Computed values

formula; symmetry; case; theory; remark; ⁶⁹Ga A-tensor eigenvalue of least magnitude [MHz]; middle principal value of A(⁶⁹Ga) by magnitude [MHz]; gallium-69 hyperfine parameter along the principal axis of strongest coupling [MHz]
bixbyite indium oxide; Ia-3; Al–Ga complex (AlIn–GaIn), charge +1, spin 1/2, on the In site with 6 O at a mean 2.18 Å and the In site with 6 O at a mean 2.19 Å, about C1 symmetry, nucleus: Ga with 5 O at 1.91 to 2.06 Å, part of the defect, 2.71 Å from the atom with the most spin; DFT-HSE06; the isotropic part lacks core polarization; -44.9; -45.4; -48.6
hexagonal gallium nitride; -; Mn–vacancy complex (MnGa–VGa), charge -2, spin 3/2, about Cs symmetry, nucleus: Ga with 4 N at 1.85 to 1.98 Å, 3.17 Å from the atom with the most spin, mean of 2 alike; DFT-HSE06; "may be spin-contaminated; the isotropic part lacks core polarization"; 19.5; 20.2; 24.0
zinc-blende GaAs; F-43m; interstitial Ta, charge +2, spin 3/2, about Td symmetry, nucleus: Ga with 4 As at 2.45 to 2.46 Å, 8.39 Å from the atom with the most spin, mean of 24 alike; DFT-HSE06; the isotropic part lacks core polarization; 0.95; 0.98; 1.28
β-Ga2O3; C2/m; Ag on Ga's site, charge +1, spin 1/2, on the Ga site with 6 O at a mean 2.00 Å, about C1 symmetry, nucleus: Ga with 4 O at 1.83 to 1.85 Å, 1.85 Å from the atom with the most spin; DFT-HSE06; the isotropic part lacks core polarization; -31.5; -39.1; -39.5
zinc-blende GaP; F-43m; Si on Ga's site next to a vacancy of Ga, charge -1, spin 1/2, about C1 symmetry, nucleus: Ga with 4 P at 2.35 to 2.38 Å, 2.35 Å from the atom with the most spin; DFT-HSE06; the isotropic part lacks core polarization; -41.2; -47.2; -50.5
IGZO; P2/m; N–N complex (NO–NO), Ga and Zn ordered in rows, charge +1, spin 1/2, on the O site with 2 Ga and 2 Zn at a mean 1.99 Å and the O site with 2 Ga and 2 Zn at a mean 1.99 Å, about C2h symmetry, nucleus: Ga with 3 O at 1.80 to 1.87 Å and 1 N at 1.85 Å, 1.85 Å from the atom with the most spin, mean of 2 alike; DFT-HSE06; the isotropic part lacks core polarization; -54.2; -59.7; -60.8
2H-aluminum nitride; -; Ga–Ge complex (GaAl–GeAl), charge 0, spin 1/2, about Cs symmetry, nucleus: Ga with 4 N at 1.93 to 1.98 Å, part of the defect, 3.21 Å from the atom with the most spin; DFT-HSE06; "this charge is never the stable one; rough, as it's sensitive to the k-mesh; the isotropic part lacks core polarization"; 0.04; -0.12; 0.72